Calculated properties

a free-standing (001) film of 6 cation layers cut from monoclinic (P21/c) ZrO2, 2×1 cell, bare, doped with 2 Dy for Zr and 1 O vacancy per 54 Å² cell, dopants in the middle layers; one-shot HSE06 on r2SCAN+rVV10 orbitals and geometries (remark: not checked against measurements; includes the doped film's leaving its phase); incorporation energy per Dy dopant from C-type Dy₂O₃, with monoclinic ZrO₂ as by-product: 0.217 eV per Dy